First-principles data

formula	symmetry	method	remark	energy of mixing from Bi2WO6 and Sb2WO6 in the C2/m structure [meV/atom]
BiSb3W2O12	Cm	PBEsol	doubtful: the cell and its end members may not have kept one structure	6.573